DFT-LDA gives ordered PtAl0.75Ga0.25 (Im-3m) (remark: doubtful: it includes the strain energy of another functional's geometry) an enthalpy of mixing ΔH_mix from the Pm-3m end members PtAl and PtGa of 8.020 meV atom⁻¹.

HSE06 hybrid DFT gives ordered PtAl0.5Ga0.5 (P4/mmm) (remark: doubtful: the cell and its end members may not have kept one structure) an enthalpy of mixing ΔH_mix from the Pm-3m end members PtAl and PtGa of 3.569 meV atom⁻¹.